{"compound": "SiO₂(101) (α-cristobalite, 4.9 single silanols/nm²)", "system": "band of the antisymmetric N-C stretch of CH3 bonded to N (3 modes per cell) at the reacting site after the step Ge-O-H* + Hf(NMe2)4 → Ge-O-Hf(NMe2)3* + HNMe2 (earlier: GeCl4 binds at O-H and loses Cl as HCl, then H2O replaces the grafted group's Cl with OH, releasing HCl (three times)), cell area 1.6 nm²", "method": "r2SCAN+rVV10", "remark": "not checked against measurements; the product may have lower forms", "surface-normal component of the infrared intensity per cell [km/mol]": 4.0}
{"compound": "Si(100)-(2×1), with one H on each dimer atom", "system": "band of the twist of CH2 bonded to C and Si (mixed with the rock of CH3 bonded to C; the higher in wavenumber of 2 such; one mode per cell) at the reacting site after the step Si-H* + Si(nPr)Cl3 → Si-Si(nPr)Cl2* + HCl, 1.2 nm² cell", "method": "rev-vdW-DF2", "remark": "not checked against measurements; the product may have lower forms", "surface-normal component of the infrared intensity per cell [km/mol]": 1.0}